Calculated properties

Formula & Case & Functional & Remark & log10 of the equilibrium site occupancy (fraction of sites) by the intact molecule at 250 °C, neglecting reactions \\
\hline
amorphous HfO2 with 6.7 OH per nm² & bis(ethylbenzene)molybdenum adsorbed, 1.19 nm² cell, gas at 10 Pa & transition-state theory on rev-vdW-DF2//r2SCAN+rVV10 & not checked against measurements; crowded by its periodic images; one patch of a glass that a learned potential made & -3.7 \\
clean TiN(100) surface & hydridodimethylaluminium adsorbed on a full inhibitor layer of butanethiol (bound by BuSH → C4H9S* + ½ H2; 5.6 per nm²), 1.78 nm² cell, gas at 10 Pa & transition-state theory on r2SCAN+rVV10 & not checked against measurements; its electronic state is in doubt; the reference layer relaxed to a lower form; with estimated vibrations & -8.8 \\
bare Ru(0001) surface & tricarbonyl(trimethylenemethane)ruthenium adsorbed on a full inhibitor layer of butanoic acid (bound by nPrCOOH → C4H7O2* + ½ H2; 6.3 per nm²), 1.57 nm² cell, gas at 10 Pa & transition-state theory on optB88-vdW//r2SCAN+rVV10 & not checked against measurements; with estimated vibrations & -10.0 \\
bare W(110) & dichlorobis(cyclopentadienyl)hafnium adsorbed on a full inhibitor layer of butanethiol (bound by BuSH → C4H9S* + ½ H2; 6.1 per nm²), less one molecule per cell,, 1.48 nm² cell, gas at 10 Pa & transition-state theory on r2SCAN+rVV10 & not checked against measurements; the reference layer relaxed to a lower form; with estimated vibrations & -8.6 \\
a-SiO2 (4.1 OH/nm²) & HfCl4 adsorbed on a full inhibitor layer of phenylphosphonic acid (bound by PhPO3H2 + OH* → PC6H6O3* + H2O; 3.4 per nm²), less one molecule per cell,, 1.45 nm² cell, gas at 10 Pa & transition-state theory on r2SCAN+rVV10 & not checked against measurements; one patch of a glass that a learned potential made; the slab has a lower form; with estimated vibrations & 0.0 \\
bare Cu(111) surface & dicarbonyl(cyclopentadienyl)cobalt adsorbed on a full inhibitor layer of butanethiol (bound by BuSH → C4H9S* + ½ H2; 6.1 per nm²), less one molecule per cell,, 1.48 nm² cell, gas at 10 Pa & transition-state theory on rev-vdW-DF2//r2SCAN+rVV10 & not checked against measurements; with estimated vibrations & -10.1 \\
bare Mo(110) & tricarbonyl(cycloheptatriene)molybdenum adsorbed on a full inhibitor layer of acetic acid (bound by AcOH → C2H3O* + O* + ½ H2; 3.9 per nm²), 1.54 nm² cell, gas at 10 Pa & transition-state theory on optB88-vdW//r2SCAN+rVV10 & not checked against measurements; with estimated vibrations & -5.9 \\
non-crystalline Si3N4 with 4.3 surface NH2 and 4.3 surface NH per square nanometer & HfCl4 adsorbed on a full inhibitor layer of octylphosphonic acid (bound by OctPO3H2 + NH2* → PC8H18O3* + NH3; 4.3 per nm²), less one molecule per cell,, 1.16 nm² cell, gas at 10 Pa & transition-state theory on r2SCAN+rVV10 & not checked against measurements; one patch of a glass that a learned potential made; the reference layer relaxed to a lower form; the slab has a lower form; with estimated vibrations & -9.9 \\
amorphous WO3 with 4.1 OH per nm² (a model of tungsten's native oxide) & bis(ethylbenzene)molybdenum adsorbed, 1.46 nm² cell, gas at 10 Pa & transition-state theory on r2SCAN+rVV10 & not checked against measurements; an electron probably moves on adsorption; one patch of a glass that a learned potential made; the adsorbed molecule is an ion & 0.0 \\
wurtzite CoO(0001) with 5.7 bridging OH per nm² (a model of cobalt's native oxide) & HfCl4 adsorbed on a full inhibitor layer of butylphosphonic acid (bound by BuPO3H2 → PC4H10O3* + H*; 2.8 per nm²), 1.40 nm² cell, gas at 10 Pa & transition-state theory on rev-vdW-DF2//r2SCAN+rVV10 & not checked against measurements; it binds more strongly between the inhibitors; this method nearly closes the oxide's gap; with estimated vibrations & -1.5 \\